First-principles data

[r2SCAN] strontium metaniobate (SrNb2O6) (P2_1/c): bulk-to-shear modulus ratio = 1.92, P-wave velocity VP = 6.28 km/s, transverse wave speed cT = 3.48 km/s, average acoustic velocity = 3.88 km/s, Debye temperature TD = 488 K, amorphous limit of the lattice thermal conductivity = 1.3 W/m-K
[r2SCAN] Ru2AgZn9 (P4/mmm): reflectance at 450 nm = 50 %, reflectance at 550 nm = 58 %, reflectance at 633 nm = 62 %, reflectance at 650 nm = 62 %